DFT results

The (100) surface of MgCe2Ni2 (P4/mbm) (3.7 Å film) was studied in DFT (r2SCAN), where its surface energy per unit area equals 1.1 J/m2.

Within TM, a tetragonal IrPtRh2(110) slab (P4/mmm) (9.6 Å film) (remark: doubtful: it includes the strain energy of another functional's geometry) is found to have a surface energy per unit area of 3.1 J/m2.

Within MACE-MPA-0 (machine-learned potential), a monoclinic InPRb(010) slab (C2/m) (4.2 Å film) is found to have a surface energy per unit area of 0.4 J/m2.

a tetragonal Se4Zr5(110) slab (I4/m) (7.3 Å film) was studied in PET-OMat-S (machine-learned potential), where its surface energy per unit area equals 0.5 J/m2.

a CsCl-type CaPd(110) slab (Pm-3m) (9.8 Å film) was studied in hybrid DFT (HSE06) (remark: doubtful: it includes the strain energy of another functional's geometry), where its surface energy per unit area equals 0.7 J/m2.

Within PET-OMAD-S (machine-learned potential), a monoclinic AlCaGaIr(001) slab (C2/m) (14.2 Å film) is found to have a surface energy per unit area of 1.0 J/m2.

a monoclinic Ag2SrTe2(110) slab (C2/c) (9.7 Å film) was studied in HISS (remark: doubtful: it includes the strain energy of another functional's geometry), where its surface energy per unit area equals 0.3 J/m2.

a L10 FeNi(110) slab (3.5 Å film) was studied in PBEsol+SOC, where its surface energy per unit area equals 2.7 J/m2.

The (001) surface of CsTlF2 (C2/m) (10.8 Å film) was studied in hybrid DFT (HSE06), where its surface energy per unit area equals 0.3 J/m2.

a tetragonal Cr3Si4(110) slab (I4/mmm) (4.3 Å film) was studied in DFT (LDA) (remark: doubtful: it includes the strain energy of another functional's geometry), where its surface energy per unit area equals 2.1 J/m2.

Within DFT (LDA), a rhombohedral CNVZr(11-20) slab (R-3m) (7.7 Å film) (remark: doubtful: it includes the strain energy of another functional's geometry) is found to have a surface energy per unit area of 2.9 J/m2.

Within HSEsol, the (0001) surface of NbRu3 (P63/mmc) (6.5 Å film) (remark: doubtful: it includes the strain energy of another functional's geometry) is found to have a surface energy per unit area of 2.7 J/m2.

a cubic AlFeMnNb(110) slab (F-43m) (8.3 Å film) was studied in DFT (LDA) (remark: doubtful: it includes the strain energy of another functional's geometry), where its surface energy per unit area equals 2.8 J/m2.

a tetragonal BaGaZn3(100) slab (I4mm) (6.7 Å film) was studied in DFT (LDA) (remark: doubtful: it includes the strain energy of another functional's geometry), where its surface energy per unit area equals 0.9 J/m2.

a tetragonal Al2RhTa(110) slab (P4/mmm) (16.5 Å film) was studied in hybrid DFT (HSE06) (remark: doubtful: it includes the strain energy of another functional's geometry), where its surface energy per unit area equals 2.2 J/m2.

The (11-20) surface of CsTlO2 (R-3m) (5.3 Å film) was studied in revTPSS (remark: doubtful: it includes the strain energy of another functional's geometry), where its surface energy per unit area equals 0.3 J/m2.

a monoclinic Co2Ni8Pt(100) slab (C2/m) (12.3 Å film) was studied in hybrid DFT (HSE06) (remark: doubtful: it includes the strain energy of another functional's geometry), where its surface energy per unit area equals 1.6 J/m2.

Within HISS, a tetragonal CuPd2(110) slab (I4/mmm) (9.6 Å film) (remark: doubtful: it includes the strain energy of another functional's geometry) is found to have a surface energy per unit area of 1.6 J/m2.

Within BLYP, an orthorhombic CHfTi2(100) slab (Cmmm) (4.6 Å film) (remark: doubtful: it includes the strain energy of another functional's geometry) is found to have a surface energy per unit area of 1.5 J/m2.

Within HISS, a tetragonal PbYb(110) slab (P4/mmm) (10.0 Å film) (remark: doubtful: it includes the strain energy of another functional's geometry) is found to have a surface energy per unit area of 0.5 J/m2.

a rhombohedral Mo2Ti3(0001) slab (R-3m) (13.7 Å film) was studied in hybrid DFT (HSE06) (remark: doubtful: it includes the strain energy of another functional's geometry), where its surface energy per unit area equals 2.6 J/m2.

an orthorhombic Co2Sc2Si(100) slab (Immm) (7.5 Å film) was studied in hybrid DFT (HSE06) (remark: doubtful: it includes the strain energy of another functional's geometry), where its surface energy per unit area equals 1.9 J/m2.

The (010) surface of La2WN4 (Fddd) (13.3 Å film) was studied in hybrid DFT (HSE06), where its surface energy per unit area equals 1.3 J/m2.

an orthorhombic Bi3InTe6(010) slab (Cmc2_1) (7.6 Å film) was studied in PET-OMat-S (machine-learned potential), where its surface energy per unit area equals 0.1 J/m2.